First-principles data

Q: What does MACE-MPA-0 (machine-learned potential) give for Sr2TiSnO6 [I4/m] (+1.6% uniaxial strain along [100], other dimensions held)?
A: The lowest optical phonon frequency at Γ (imaginary shown as negative) is -60.72 cm⁻¹.

Task: estimate the DFT (PBEsol) result for natisite-type Li2TiGeO5 (P = 15 GPa) (remark: doubtful).
Answer: m_e* 2.32 m_e

Q: What does DFT (PBE) give for InGa5Sb6 [Cm, monoclinic]?
A: The mean atomic volume is 31.6 Å³/atom.

Q: What does HSE06@PBE give for Zn4SiS6 [Cc]?
A: The theoretical direct band gap is 2.730 eV.

Task: estimate the HSE06@PBE result for MgB2ZrO6 [R-3, rhombohedral] (under biaxial strain of -2.25% in the (0001) plane).
Answer: theoretical bandgap 6.53 eV

Task: estimate the DFT (PBE) result for Hf2CSi [Pmmn, orthorhombic].
Answer: formation energy -0.67 eV/atom

Experimentally, GaSb (F-43m) has a bulk modulus of 56.3 GPa (zincblende).
Task: estimate the LAK result for GaSb.
Answer: bulk modulus B 41 GPa

Task: estimate the DFT-LDA result for ordered AlP0.25As0.75 [R3m, rhombohedral].
Answer: m_e* 0.35 m_e